Al10Ba3GeO20 [C2/m] by r²SCAN with spin–orbit coupling -> SOC-induced valence-band spin splitting 0.00 meV, valence-band linear Rashba/Dresselhaus spin-splitting coefficient 0.00 eV Å, conduction-band spin splitting 0.00 meV, k-linear conduction-band spin-splitting coefficient 0.00 eV Å
BrK5O2 [Cmcm] by r²SCAN with spin–orbit coupling -> SOC-induced valence-band spin splitting 0.00 meV, valence-band linear Rashba/Dresselhaus spin-splitting coefficient 0.00 eV Å, conduction-band spin splitting 0.00 meV, k-linear conduction-band spin-splitting coefficient 0.00 eV Å
BaHBr [P4/nmm] by r²SCAN with spin–orbit coupling -> SOC-induced valence-band spin splitting 0.00 meV, valence-band linear Rashba/Dresselhaus spin-splitting coefficient 0.00 eV Å, conduction-band spin splitting 0.00 meV, k-linear conduction-band spin-splitting coefficient 0.00 eV Å
C15H12ClN5O [P21] by r²SCAN with spin–orbit coupling -> SOC-induced valence-band spin splitting 0.00 meV, conduction-band spin splitting 0.00 meV